Calculated properties

| crystal | symmetry | system | method | electron affinity [eV] |
|---|---|---|---|---|
| SnBi2Te4 (10-17) | #166 | outermost layer Te, subsurface Bi2SnTe2, from the bulk band edges | r2SCAN+rVV10 | 4.05 |
| Ca2ZrO4 | Pbam | (110) surface, ending in Ca over O, from the bulk band edges | r2SCAN meta-GGA | 0.14 |
| C24H18CuN2O8 (100) | #2 | outermost layer H (out of C2H2), subsurface O, C, 2 H (out of CH2), half a plane of C, C (out of CH2), O, C2H (out of C2H2) and C2O, from the bulk band edges | r2SCAN+rVV10 | 4.43 |
| Ni4Ti2HfSb4 (101) | #121 | outermost layer Ni, subsurface TiSb, from the bulk band edges | HSE06 hybrid DFT | 3.79 |